An O atom (bonded to C, and to Zn of the surface; accepting an H bond from O) of intact adsorbed hexafluoroacetylacetone (enol) on bare amorphous InGaZnO4 (coverage 0.86 per nm²) was studied in PBEsol ΔSCF on r²SCAN+rVV10 geometries (remark: not checked against measurements; one small patch, and a learned potential made the glass; at best metastable, as a reacted form is lower; a bond of the surface opens), where its core-level O 1s binding-energy shift (relative to O bonded to C in gaseous Hhfac) equals -0.93 eV.